Calculated properties

Calculations on the point defect Nb_Pt (next to 3 Se and 3 Te) in trigonal ordered PtSe1.2Te0.8 in P-3m1, no. 164 (1 in 20) with rVV10 yield a substitution energy E_sub of 0.17 eV.